Simulation summary

| Formula | Space group | Case | Functional | Remark | Result |
|---|---|---|---|---|---|
| aqueous conversion of [Pb(C6H4O2)(H2O)2] (distorted seesaw, singlet, ligand bound by 2 phenolic O) to [Pb(C6H4O2)(H2O)] (trigonal pyramidal, singlet, ligand bound by 2 phenolic O) | - | balanced by liquid water; ligand, in any protonation state: catecholate | LC-ωPBE-D3(BJ)/SMD//B3LYP-D4 with no outer waters | not checked against measurements | standard-state Gibbs free energy change (25 °C) -7.6 kJ/mol |
| amorphous WO3 slab with a surface OH density of 4.1 per nm², modeling the native oxide on tungsten | - | reaction [C2H5O]* + MoO2Cl2 → Cl* + [C2H5O]MoO2Cl at a full inhibitor layer of ethanol (bound by EtOH + OH* → C2H5O* + H2O; 3.4 per nm²), less one molecule per cell,, 1.46 nm² cell | ωB97M-V//r2SCAN+rVV10 | not checked against measurements; one patch of a glass that a learned potential made | ΔEr for forming the adsorbed products from the non-interacting reactants -0.54 eV; reaction energy to the fully separated products, referenced to the separated reactants 0.37 eV |
| iridium (Ir) | Fm-3m | γ-line for a rigid shift of 1/6[11-2] on the (111) plane | LDA on r2SCAN geometries | not checked against measurements | unstable stacking energy, atoms relaxed only perpendicular to the fault plane 750 mJ/m²; GSFE at full slip (normal relaxation only) 399 mJ/m² |
| Ag2 Ca1 Ge2 | I4/mmm | - | PBEsol | not checked against measurements | aa component of the squared intraband plasma frequency, (ħω_p,aa)² 24.7 eV²; cc component of the squared intraband plasma frequency, (ħω_p,cc)² 40.4 eV² |
| amorphous InGaZnO4 (cooled at 270 K/ps) | - | In atom (neighbours O at 2.13, 2.13, 2.20 and 2.30 Å; H at 1.72 Å; nearest metal Zn at 3.19 Å; 1.72 Å from the defect) at interstitial H (charge -1; as H on metal; nearest metals In at 1.7 Å, Zn at 3.0 Å, Ga at 3.2 Å, Zn at 3.4 Å and Zn at 3.5 Å) | LAK on r2SCAN geometries | such values missed their lab check, which had only other elements; a learned potential made the glass; usually not the lowest form at this charge | C_Q(¹¹⁵In) -344 MHz; EFG asymmetry parameter η 0.84 |
| reaction Al(CH3CH(CH2)CH3)2(EtCp)* → Al(CH3CH(CH2)CH3)(EtCp)* + CH3CH(CH2)CH3* on Al/Ni-terminated NiAl(110) | - | - | harmonic transition-state theory on optB88-vdW//rev-vdW-DF2 | the same calculation in rev-vdW-DF2 missed its lab check on barriers | base-10 logarithm of the forward reaction rate constant in s⁻¹ at 200 °C 10.5; base-10 logarithm of the forward reaction rate constant in s⁻¹ at 300 °C 10.8; base-10 logarithm of the forward reaction rate constant in s⁻¹ at 400 °C 11.1; base-10 logarithm of the per-site reverse rate constant in s⁻¹ at 300 °C and unit coverages 8.4; base-10 logarithm of the reactive sticking coefficient at 300 °C 0.0 |
| LaSi2 | I41/amd | interstitial Si | r2SCAN + defect scattering theory | not checked against measurements | direction-averaged residual resistivity per atomic percent in the dilute limit 21.8 μΩ cm per at.%; a-axis residual resistivity per atomic percent in the dilute limit 20.5 μΩ cm per at.%; specific residual resistivity along the c axis (dilute limit) 24.6 μΩ cm per at.% |
| reaction Ru(cymene)(tmm)* + O* → Ru(cymene)* + CH2C(CH2)CH2O* on Ru(0001) precovered with 7.5 O per nm² | - | 1.59 nm² cell, cymene: p-cymene, tmm: trimethylenemethane | rev-vdW-DF2 | this method missed its lab check on clean surfaces' barriers; the clean surface's value is doubtful; only an estimate, as no saddle converged; the clean surface's cell may differ in width | transition-state energy relative to that on the clean surface, both referenced to the gas phase 0.53 eV |
| defect complex of an O vacancy and 2 N substituted for 2 adjoining O in the vicinity of the a-SiO2–a-InGaZnO4 interface (structural model 2) | - | 1.2 Å into the amorphous InGaZnO4 from interface 1 | HSE06 | one site in one model | net spin moment of the cell at charge 0 0.00 μB |
| gaseous LuBr3 | - | name: lutetium tribromide | binary-encounter-Bethe (BEB) theory on Hartree-Fock orbitals with an ωB97M-V threshold | not checked against measurements; Hartree-Fock's electronic state may differ from DFT's | total electron ionization cross section at 100 eV 14.3 Å²; total electron ionization cross section at 200 eV 11.1 Å²; total electron ionization cross section at 500 eV 6.59 Å²; total electron ionization cross section at 1000 eV 4.12 Å² |
| non-crystalline HfO2 layer over a non-crystalline In2O3 underlayer | - | Hf atom (bonded to 5 O at 1.95 to 2.18 Å; 3.2 Å into the amorphous HfO2 from the interface) in a stack | PBEsol ΔSCF on HSE06 geometries | atoms' shifts narrowly missed their lab check; one small model of the interface; the frozen core made Hf's shifts 21% too large in test molecules | Hf 4f binding energy shift relative to the average inside the amorphous HfO2 0.24 eV; initial-state contribution to the Hf 4f core-level shift relative to the mean line inside the amorphous HfO2 0.22 eV; final-state screening component of the Hf 4f XPS shift from the mean line in the bulk-like region of the amorphous HfO2 0.02 eV |
| zero-bias (short-circuit) capacitor with Mo(110) contacts on both faces of a P42/nmc ZrO2(100) layer | - | 8 cation planes thick, clamped to the polar phase's lattice, pseudocubic indices, fourfold axis in the plane along the polar phase's long axis, bcc Mo strained to fit the film, abrupt single-domain model, at the wider of its two interfaces | r2SCAN+rVV10 | not checked against measurements | number of contacts per unit area between film O and electrode Mo atoms 18.8 per nm²; shortest distance from a film oxygen atom to an electrode molybdenum atom 2.09 angstrom; average O–Mo contact length (O in the film, Mo in the electrode) 2.20 angstrom; number of contacts per unit area between film Zr and electrode Mo atoms 27.5 per nm²; shortest distance from a film zirconium atom to an electrode molybdenum atom 2.72 angstrom; average Zr–Mo contact length (Zr in the film, Mo in the electrode) 3.34 angstrom |
| β-silicon nitride | - | pair made of a carbon-on-silicon substitution and a carbon-on-nitrogen substitution (C_Si–C_N), charge -3, on the N site with 3 Si at 1.73 to 1.74 Å, atom: C with 1 C at 1.37 Å and 2 Si at 1.81 to 1.82 Å, part of the defect | PBEsol ΔSCF on r2SCAN geometries | such values missed their lab check | C 1s core-level binding energy shift relative to substitutional C on the Si site in charge state 0 -7.87 eV |
| gas-phase reaction Ti(NiPr2)(OMe)3 → Ti(NHiPr)(OMe)3 + propene | - | - | PBE0-D3(BJ) | not checked against measurements | one-step enthalpic barrier at 298 K 274.3 kJ/mol; entropy of activation at 298 K and 1 bar (one step) -12 J/(mol K) |
| Fe-substituted Pbca HfO2 (antipolar orthorhombic), Fe/(all cations) = 12.5%, compensating O vacancy site fraction = 3.12% | - | stress-free, one quasi-random Hf28Fe4O62 cell | r2SCAN+rVV10 | not checked against measurements; an electronic state is unsure | computed bandgap (counting any defect levels) 2.02 eV |
| Al$_{7}$BN$_{8}$ | Cm | zinc-for-boron substitution, ordered alloy, chemical potentials referenced to the elemental phases | r2SCAN with HSE06 band edges | not converged with the cell's size; not checked against measurements | formation energy (EF = Eg/2) 0.11 eV; preferred defect charge q with the electron chemical potential at mid-gap -1 e |
| Si36N22C28H54 model of a-SiCN:H at 39 at% H | - | reaction Si-CH3 + HBr → Si-Br + CH4 of one molecule with one Si-CH3 bond, at one 1.87 Å bond picked for a low transition state, with the attacked Si bonded to 1 N and 3 C, and the leaving C to 3 H and 1 Si at angles of 111°, 111° and 112° to the bond, before the molecule comes | r2SCAN+rVV10 | the glass is a bond-switching model | Bader charge on the attacked Si atom 2.88 e; net Bader charge on the departing C -0.70 e |
| Si(100)-(2×1), with one H on each dimer atom | - | etch step (*Si)2(*SiH)SiF + HF(g) → (*Si)(*SiH)SiF2 + *SiH (HF breaking the Si-Si back bond; biaxially strained by +2%), 1.23 nm² cell | transition-state theory on rev-vdW-DF2//r2SCAN+rVV10 | r2SCAN+rVV10 missed its lab check on barriers | base-10 logarithm of the reaction rate in s⁻¹ per unoccupied site, starting from the gaseous reactant at 1 Torr and 25 °C -14.6; base-10 logarithm of the reaction rate in s⁻¹ per unoccupied site, starting from the gaseous reactant at 1 Torr and 250 °C -7.1; base-10 logarithm of the reaction rate in s⁻¹ per unoccupied site, starting from the gaseous reactant at 1 Torr and 600 °C -2.9; log₁₀[k(25 °C)/s⁻¹] for reaction from the adsorbed complex -10.8; log₁₀[k(250 °C)/s⁻¹] for reaction from the adsorbed complex -1.0; log₁₀[k(600 °C)/s⁻¹] for reaction from the adsorbed complex 4.2 |
| antipolar orthorhombic (Pbca) HfO2 with Ca on 3.12% of the cation sites and compensating vacancies on 1.56% of the O sites | - | clamped to the polar phase's (111) plane at +3% biaxial strain, in its own lowest orientation, one quasi-random Hf31CaO63 cell | HSE06 on r2SCAN+rVV10 geometries | not checked against measurements | ΔE_HOMO relative to the polar Pca2_1 film, aligned at the anions -0.04 eV; conduction-band offset relative to the polar Pca21 film (anion-aligned) 0.48 eV |
| Al1 Ir1 | Pm-3m | free-standing (111) slab, 1.82 nm thick,, 21 atomic layers, both faces Al-terminated, 300 K, current along [10-1] | r2SCAN | not checked against measurements | conductance per unit width in the ballistic limit (Fermi energy shifted by -0.2 eV) 11.4 G₀/nm; conductance per unit width in the ballistic limit (Fermi energy shifted by -0.1 eV) 9.54 G₀/nm; conductance per unit width in the ballistic limit (Fermi energy shifted by +0.1 eV) 7.94 G₀/nm; conductance per unit width in the ballistic limit (Fermi energy shifted by +0.2 eV) 6.78 G₀/nm |
| clean (110) facet of W | - | MoOCl4 adsorbed on a full inhibitor layer of butanethiol (bound by BuSH → C4H9* + S* + ½ H2; 2.7 per nm²), 1.48 nm² cell | rev-vdW-DF2//r2SCAN+rVV10 | not checked against measurements; the inhibitors move aside, over an unknown barrier | adsorption energy for molecular (undissociated) adsorption, negative if favourable -2.00 eV |
| polar Pca2₁ phase of Hf0.5Zr0.5O2 with 6.25 cat.% Gd and compensating vacancies on 1.56% of O sites | - | (001) film at 0% biaxial strain, one quasi-random Hf15Zr15Gd2O63 cell, uniform polarization reversal with the polar and spacer layers swapping roles | PBEsol | not checked against measurements | total energy change on polarization reversal with the dopant configuration frozen 18.9 meV per formula unit; ½ΔP on switching, c-axis component 48.8 μC/cm2 |
| gaseous RuCl | - | - | PBE0-D3(BJ) | spin-orbit coupling is treated only roughly | relative energy of the broken-symmetry doublet (quartet = 0) 63.8 kJ/mol |
| gaseous FeBr2(CO)2 | - | name: dibromodicarbonyliron | ωB97M-V//ωB97X-D3(BJ) | - | ΔE_relax (anion, neutral geometry → anion geometry) -0.57 eV |
| gas-phase ion-pair formation e⁻ + TaMe3 → TaMe2⁺ + CH3⁻ + e⁻ | - | - | PBE0-D3(BJ)//ωB97X-D3(BJ) | not checked against measurements; a ground state's spin is unsure | thermodynamic energy threshold E_thr at 0 K 9.64 eV |
| amorphous Ga-Zn oxide (Ga:Zn = 1:1) | - | O atom (bonded to 2 Ga and 1 Zn; 2.66 Å from the defect) at an O vacancy holding two H (charge +2; as one H on metal and a hydroxyl; the missing O was bonded to 2 Ga and 2 Zn; nearest metals Ga at 1.8 Å, Zn at 2.6 Å, Zn at 2.9 Å, Ga at 3.0 Å and Zn at 3.1 Å) | LAK on r2SCAN geometries | such values missed their lab check; a learned potential made the glass | ¹⁷O quadrupolar coupling constant C_Q 5.78 MHz |
| V_O in a-In-Ga-O (In:Ga = 1:2) | - | 180-atom sample no. 5 | r2SCAN | a learned potential made the glass; not checked against measurements | average energy across every O site after local relaxation only, relative to the most stable form found, +2 charge state 1.56 eV; standard deviation of the energy over all O sites at charge +2, each only locally relaxed 0.78 eV |
| 4H-silicon carbide | P63mc | pair made of a fluorine-on-carbon substitution and a carbon antisite on the silicon site (F_C–C_Si), 4H polytype, charge -1, Cs symmetry, atom: the defect's F, with 1 Si as neighbours | r2SCAN | - | maximum eigenvalue of the atom's 3×3 on-site Hessian block (all other atoms frozen) 29.2 eV/Å²; on-site force constant along the intermediate principal axis (all other atoms fixed) 7.27 eV/Å²; self-force constant along the softest principal axis with the rest of the lattice frozen 2.45 eV/Å² |
| amorphous InZnO_x (In/Zn = 1/2) | - | In atom (with a share of the trapped electrons; neighbours O at 2.17, 2.20, 2.34 and 2.45 Å; nearest metal Zn at 2.68 Å; 2.53 Å from the defect) at interstitial H (charge -1; as a hydroxyl; nearest metals Zn at 2.5 Å, Zn at 2.5 Å, In at 2.5 Å, Zn at 2.6 Å and Zn at 2.8 Å) | r2SCAN | a learned potential made the glass; metals trap two of the electrons, and in HSE06 such forms are almost never as stable as charge +1 | change in atomic-sphere s occupancy Δns (same atom, with the defect minus without) 0.15 |
| gaseous SiCl3(Me-amd) | - | name: trichloro(N,N'-dimethylacetamidinato)silane | ωB97M-V without VV10//ωB97X-D3(BJ) | - | permanent dipole moment (PDM) 7.36 D |
| rutile MgF2 | P42/mnm | interstitial Cl | r2SCAN | the spin is unsure; a lower state may be missing; the guest may have taken a host atom's site | number of unpaired electrons per defect of charge +3 0.0; number of unpaired electrons per defect of charge +2 1; Cl site-projected magnetic moment inside the PAW augmentation sphere, defect charge +2 0.49 μB |
| As1 Cd1 Pd5 | P4/mmm | r2SCAN structure | r2SCAN + SOC + Boltzmann transport with a constant mean free path | not checked against measurements | orbital magnetoresistance with the field perpendicular to the current (three-axis average, field × mean free path = 100 T nm) 1.5 %; orbital magnetoresistance with the field perpendicular to the current (three-axis average, field × mean free path = 1000 T nm) 40 %; ordinary (orbital) longitudinal magnetoresistance averaged over three axes at a field–mean-free-path product of 100 T nm 0.52 %; ordinary (orbital) longitudinal magnetoresistance averaged over three axes at a field–mean-free-path product of 1000 T nm 12 % |